First-principles data

Mg$_{3}$S$_{2}$Se(010) surface (Immm), 5.3 Å thick; r2SCAN meta-GGA; γ$_{surf}$: 0.40 J m⁻²
Sr$_{3}$Au$_{4}$Al$_{2}$(010) surface (C2/m), 6.9 Å thick; HSE06 hybrid DFT; computed energy band gap: 0.00 eV